When a surface Ir atom (bonded to 9 Ir, and to O of the adsorbate; 0.1 Å above the adsorbate-free surface's top heavy atom) beside the adsorbed product of the step MoO2Cl* → MoO2* + Cl* (earlier: MoO2Cl2 dissociates at its bond to Cl) on clean Ir(111) surface (0.98 nm⁻² coverage) is calculated with RPBE ΔSCF on r2SCAN+rVV10 geometries (remark: its lab check passed, but had no case like this; the product may have lower forms), the Ir 4f7/2 BE (vs. E_F, one-point calibration to experiment) is 60.71 eV and the Ir 4f7/2 relative binding energy (substrate line set to zero) is -0.09 eV.